amorphous In-Ga oxide (In:Ga = 1:1), O atom (bonded to 3 In and 1 Ga at 1.87 to 2.60 Å), defect-free, quenched sample 8 | r²SCAN (remark: such values missed their lab check; a learned potential made the glass) | nuclear quadrupole coupling constant C_Q of ¹⁷O: 3.53 MHz | EFG tensor asymmetry: 0.85
the reaction Si2H6* → SiH3SiH2* + H* on Co/Si-terminated CoSi(100) precovered with 0.6 iPr-dad per nm², 1.56 nm² cell, iPr-dad: 1,4-diisopropyl-1,4-diazabutadiene | RPBE//rev-vdW-DF2 | reverse barrier referenced to the products adsorbed separately: 0.76 eV | saddle-point energy with respect to the gaseous reactant: -0.96 eV
non-crystalline Al₂O₃ with F, in reconstructed form, recoil ejection of AlF2 from the surface, outward normal recoil on the AlF₂ moiety as a whole, bridging ligands shared with neighbours included, surface coordination 4 Al-O/2 F-Al, Al 2.99 Å down from the highest atom, 1.11 nm² surface cell, 0 K | r²SCAN+rVV10 on r²SCAN geometries (remark: not checked against measurements; a learned potential made the glass) | frozen-fragment dissociation energy for loss of neutral AlF₂: 13.39 eV
rearranged form of bare β-Si3N4(0001), one impact of a neutral 25 eV N atom, incident along the normal, on a line that passes 1.78 Å from N 0.8 Å below the top and 0.46 Å from Si 1.9 Å below the top, slab at 0 K, depths below the host's highest atom, negative above it | r²SCAN molecular dynamics (remark: one trajectory, not a mean) | E_kin of the projectile at 0.5 fs: 25.05 eV | E_kin of the projectile at 3.9 fs: 24.97 eV | E_kin of the projectile at 7.3 fs: 24.46 eV | E_kin of the projectile at 10.7 fs: 23.59 eV | E_kin of the projectile at 14.8 fs: 8.68 eV | E_kin of the projectile at 15.3 fs: 5.55 eV
the gas-phase abstraction Al(CH3CH(CH3)O)(CH3)2 + Br → Al(CH3CH(CH3)O)(CH2)(CH3) + HBr | PBE0-D3(BJ)//ωB97X-D3(BJ) (remark: the same calculation in ωB97M-V missed its lab check on activation energies; the saddle lies below the separated products) | enthalpy of activation at 298 K (doublet pathway, from separated reactants): 21.9 kJ mol⁻¹
zinc blende ZnSe, B_Se, q = -1, 2S = 2, no scattering by free electrons or holes | r²SCAN + T-matrix and Boltzmann transport (remark: this method missed its lab check on dopants that give free carriers; the defect's scattering is probably a little low; leaves out scattering by the defect's spin or reorientation) | lattice thermal conductivity κ_L (300 K, 1e17 defects/cm³): 18.2 W/mK | phonon thermal conductivity at 300 K and a defect density of 1 × 10¹⁸ cm⁻³: 18.1 W/mK | 300 K lattice thermal conductivity at a defect density of 1E19 cm-3: 17.6 W/mK | lattice contribution to the thermal conductivity at 300 K with 1 × 10²⁰ defects per cm³: 14.1 W/mK | phononic thermal conductivity at 300 K with 1 × 10²¹ defects per cubic centimetre: 7.26 W/mK
MgO (magnesium oxide) (space group Fm3̄m, #225), (F_O + Sc_Mg) complex, charge +1, spin 1/2, about C2v symmetry, nucleus: Sc with 5 O at 2.12 to 2.20 Å and 1 F at 2.26 Å, part of the defect and with the most spin | PBEsol on HSE06 geometries (remark: not checked against measurements; the sign means little, as η is near 1) | scandium-45 quadrupole coupling constant (QCC): -16.9 MHz
clean monoclinic ZrO₂(1̄11) surface, C atom (in C9H21O3Ti; bonded to H, O and 2 C; one of 3 alike) of reacted Ti(OiPr)4 (split into C9H21O3Ti (on O and Zr) and C3H7O (on Zr)), adsorbate coverage of 0.56 per nm² | PBEsol ΔSCF on r²SCAN+rVV10 geometries (remark: its lab check passed, but had no case like this; other products may be lower) | binding energy E_b of the carbon 1s level with respect to the vacuum level of the surface without adsorbates (calibrated to one measured line): 291.57 eV
gas-phase formation of SnH₄ and BH₂CH₃ from SnH₃(CH₃) and BH₃ via ligand exchange | ωB97X-D3(BJ) | length of the first reactant's tin–carbon bond undergoing reaction: 2.13 Å | Mayer bond order (MBO) of the reactive Sn–C bond in the first reactant: 1.04 | Hirshfeld atomic charge on tin in reactant 1: 0.39 e | reacting B-H bond distance in reactant 2: 1.20 Å | Mayer bond order in reactant 2 of the B–H bond involved in the reaction: 0.98 | net atomic charge of B in the second reactant from Hirshfeld analysis: 0.18 e
COOH on the (110) surface of molybdenum precovered with 7.1 CO species per nm², slab cell with a surface area of 1.12 nm² | rev-vdW-DF2 (remark: this method missed its lab check on clean surfaces) | ΔE_form with H₂O, CH₄ and H₂ gases as the energy reference: 0.65 eV | coverage-induced change in adsorption energy from the clean surface (positive if weaker): 0.09 eV
gas-phase dissociative ionization e⁻ + BH(tBu)2 → B(tBu)2⁺ + H + 2 e⁻ | r²SCAN-D4//ωB97X-D3(BJ) (remark: not checked against measurements) | 0 K thermochemical limit for the reaction: 9.73 eV
4H-SiC(000-1), with one H on each top C atom, after replacing 12.2 H per nm² by F, reaction H(surface) + HF(g) → F(surface) + H2(g), 0.98 nm² cell | r²SCAN+rVV10 (remark: this method missed its lab check on metals; a rebuilt layer, which a real surface needn't reach; on the hexagonally stacked one of this polytype's two terraces) | integral reaction energy at this coverage, averaged from zero coverage: -0.09 eV | average reaction energy from 9.2 per nm² to this coverage: -1.26 eV